DFT results

Crystal  Symmetry  Case  Theory  Remark  Result
diamond cubic Si  Fd-3m  Au on Si's site next to interstitial vanadium (V, which isn't a vacancy), charge 0, spin 1, about C3v symmetry, nucleus: Au with 4 Si at 2.34 to 2.44 Å and 1 V at 2.58 Å, part of the defect, 2.58 Å from the atom with the most spin  r2SCAN on HSE06 geometries  -  site spin magnetisation (Voronoi-cell integration) -0.117 electrons
Ge  -  indium-vacancy pair (InGe–VGe), at the measured lattice, charge -2, spin 1/2, about C2h symmetry, nucleus: Ge with 4 Ge at 2.44 to 2.45 Å, 4.13 Å from the atom with the most spin, mean of 4 alike, the lower in isotropic coupling's size of 2 such  HSE06  probably depends on the cell's size; sensitive to the k-mesh  site spin magnetisation (Voronoi-cell integration) 0.020 electrons; integrated s spin density inside the atomic PAW sphere 0.001 electrons; atomic p spin population ρ_p (PAW sphere) 0.012 electrons; integrated d spin density inside the atomic PAW sphere 0.001 electrons
4H-SiC  -  boron-fluorine pair (BSi–FC), 4H polytype, charge +1, spin 1/2, on the hexagonal site of Si and the quasi-cubic site of C, about C1 symmetry, nucleus: Si with 3 C at 1.84 to 1.85 Å, with the most spin  DD-PBE0 on HSE06 geometries  this charge is never the stable one  site spin magnetisation (Voronoi-cell integration) 0.389 electrons
beta-Ga2O3  C2/m  tellurium at the oxygen position (TeO), charge +1, spin 1/2, on the O site with 3 Ga at a mean 1.91 Å, about Cs symmetry, nucleus: Te with 4 Ga at 2.51 to 3.11 Å and 2 O at 2.74 Å, part of the defect and with the most spin  PBEsol on HSE06 geometries  this charge is never the stable one  site spin magnetisation (Voronoi-cell integration) 0.481 electrons
monoclinic HfO2  -  niobium-zirconium pair (NbHf–ZrHf), charge -1, spin 1, about C1 symmetry, nucleus: Hf with 7 O at 2.06 to 2.25 Å, 3.39 Å from the atom with the most spin  r2SCAN on HSE06 geometries  -  site spin magnetisation (Voronoi-cell integration) 0.009 electrons
hexagonal La2O3  -  vanadium at the lanthanum position, charge +1, spin 1/2, about Cs symmetry, nucleus: V with 4 O at 1.77 to 1.86 Å, part of the defect and with the most spin  r2SCAN on HSE06 geometries  -  site spin magnetisation (Voronoi-cell integration) 0.931 electrons
ordered Hf0.5Zr0.5O2  Pc  fluorine-scandium pair (FO–ScHf), polar orthorhombic phase, Hf and Zr in alternate (001) planes, charge +1, spin 1/2, on the O site with 2 Hf and 1 Zr at a mean 2.11 Å, about C1 symmetry, nucleus: F with 1 Sc at 2.15 Å, 1 Hf at 2.26 Å and 1 Zr at 2.27 Å, part of the defect, 2.95 Å from the atom with the most spin  PBEsol on HSE06 geometries  a lower, rearranged state exists  site spin magnetisation (Voronoi-cell integration) 0.000 electrons
zinc-blende InP  F-43m  Ga on P's site, charge 0, spin 1, about C3v symmetry, nucleus: In with 4 P at 2.56 Å, 6.46 Å from the atom with the most spin, mean of 6 alike  PBEsol on HSE06 geometries  the ground state is unsure  site spin magnetisation (Voronoi-cell integration) 0.014 electrons
alpha-quartz SiO2  P3221  rhenium at the silicon position (ReSi), charge +2, spin 1/2, about C2 symmetry, nucleus: Re with 4 O at 1.77 Å, part of the defect and with the most spin  PBEsol on HSE06 geometries  -  site spin magnetisation (Voronoi-cell integration) 0.612 electrons
GaAs (gallium arsenide)  -  gallium-vacancy pair (GaAs–VAs), charge +2, spin 1/2, about Cs symmetry, nucleus: Ga with 4 Ga at 2.35 to 2.46 Å, part of the defect and with the most spin  DD-PBE0 on HSE06 geometries  probably depends on the cell's size  site spin magnetisation (Voronoi-cell integration) 0.196 electrons
GaP (gallium phosphide)  -  cadmium-magnesium pair (CdGa–MgGa), charge -1, spin 1/2, about Cs symmetry, nucleus: P with 4 Ga at 2.35 to 2.37 Å, 3.75 Å from the atom with the most spin, mean of 2 alike  HSE06  -  site spin magnetisation (Voronoi-cell integration) 0.021 electrons; integrated s spin density inside the atomic PAW sphere 0.001 electrons; atomic p spin population ρ_p (PAW sphere) 0.013 electrons
MgO  Fm-3m  F on O's site next to N on O's site, charge +1, spin 1/2, about C2 symmetry, nucleus: O with 6 Mg at 2.09 to 2.11 Å, 3.02 Å from the atom with the most spin, mean of 2 alike  r2SCAN on HSE06 geometries  -  site spin magnetisation (Voronoi-cell integration) 0.008 electrons
zinc-blende SiGe  F-43m  Pd on Si's site, an ordered alloy, charge +1, spin 1/2, about C3v symmetry, nucleus: Pd with 4 Ge at 2.43 to 2.45 Å, part of the defect, 2.43 Å from the atom with the most spin  DD-PBE0 on HSE06 geometries  sensitive to the k-mesh  site spin magnetisation (Voronoi-cell integration) 0.186 electrons
theta-Al2O3  C2/m  hafnium-vacancy pair (HfAl–VAl), charge +1, spin 3/2, on the Al site with 4 O at a mean 1.77 Å and the Al site with 4 O at a mean 1.77 Å, about Cs symmetry, nucleus: Hf with 6 O at 1.98 to 2.16 Å, part of the defect, 3.41 Å from the atom with the most spin  HSE06  the ground state is unsure  site spin magnetisation (Voronoi-cell integration) -0.006 electrons; integrated d spin density inside the atomic PAW sphere -0.008 electrons
bixbyite In2O3  -  cadmium at the indium position (CdIn), charge 0, spin 1/2, on the In site with 6 O at a mean 2.19 Å, about C2 symmetry, nucleus: In with 6 O at 2.13 to 2.24 Å, 2.24 Å from the atom with the most spin, mean of 2 alike  DD-PBE0 on HSE06 geometries  -  site spin magnetisation (Voronoi-cell integration) -0.004 electrons
AlN (aluminum nitride)  -  chromium at the aluminum position (CrAl), charge +1, spin 1, about C3v symmetry, nucleus: Cr with 4 N at 1.86 to 1.89 Å, part of the defect and with the most spin  r2SCAN on HSE06 geometries  -  site spin magnetisation (Voronoi-cell integration) 1.931 electrons
HfSiO4  I41/amd  P on Si's site next to Y on Hf's site, charge +1, spin 1/2, about Cs symmetry, nucleus: P with 4 O at 1.53 to 1.54 Å, part of the defect, 5.28 Å from the atom with the most spin  HSE06  -  site spin magnetisation (Voronoi-cell integration) 0.000 electrons
monoclinic InGaZnO4 (indium gallium zinc oxide)  P2/m  tungsten-vacancy pair (WIn–VGa), Ga and Zn ordered in rows, charge -1, spin 1/2, on the In site with 6 O at a mean 2.19 Å, about C1 symmetry, nucleus: W with 6 O at 1.80 to 2.10 Å, part of the defect and with the most spin  HSE06  sensitive to the k-mesh  site spin magnetisation (Voronoi-cell integration) 0.776 electrons; integrated s spin density inside the atomic PAW sphere 0.062 electrons; atomic p spin population ρ_p (PAW sphere) 0.002 electrons; integrated d spin density inside the atomic PAW sphere 0.749 electrons; f-electron spin density integrated over the atomic PAW sphere 0.001 electrons
beta-Si3N4  -  carbon-titanium pair (CSi–TiSi), charge -3, spin 1/2, about C1 symmetry, nucleus: Ti with 4 N at 1.91 to 2.07 Å, part of the defect and with the most spin  PBEsol on HSE06 geometries  -  site spin magnetisation (Voronoi-cell integration) 0.829 electrons
rutile GeO2  P42/mnm  Mo on Ge's site, charge 0, spin 1, about D2h symmetry, nucleus: Mo with 6 O at 1.97 to 1.99 Å, part of the defect and with the most spin  r2SCAN on HSE06 geometries  -  site spin magnetisation (Voronoi-cell integration) 1.541 electrons
GaN (gallium nitride)  -  aluminum-iron pair (AlGa–FeGa), charge 0, spin 5/2, about C1 symmetry, nucleus: Fe with 4 N at 1.96 to 1.97 Å, part of the defect and with the most spin  r2SCAN on HSE06 geometries  -  site spin magnetisation (Voronoi-cell integration) 3.995 electrons
diamond (C)  -  aluminum-boron pair (AlC–BC), charge -1, spin 1/2, about C3v symmetry, nucleus: C with 3 C at 1.50 to 1.51 Å and 1 Al at 1.78 Å, 2.98 Å from the atom with the most spin, mean of 3 alike  r2SCAN on HSE06 geometries  -  site spin magnetisation (Voronoi-cell integration) 0.021 electrons
tetragonal ZrSiO4  I41/amd  nitrogen-vacancy pair (NO–VO), charge 0, spin 1/2, about Cs symmetry, nucleus: Si with 4 O at 1.63 to 1.65 Å, 5.54 Å from the atom with the most spin  PBEsol on HSE06 geometries  this charge is never the stable one  site spin magnetisation (Voronoi-cell integration) 0.003 electrons
rutile TiO2  -  osmium at the titanium position (OsTi), charge +2, spin 1, about C2h symmetry, nucleus: Os with 6 O at 1.87 to 1.95 Å, part of the defect and with the most spin  PBEsol on HSE06 geometries  -  site spin magnetisation (Voronoi-cell integration) 1.128 electrons